crystal, case, theory, remark, segregation energy at the preferred site with respect to the substitutional position in bulk Cu (negative = exothermic) [eV]
lithium impurity at the CSL Σ3 (111)[1-10] symmetric tilt boundary in face-centred cubic copper, one solute atom per 0.66 nm², PBEsol, the same calculation in r2SCAN missed its lab check, -0.01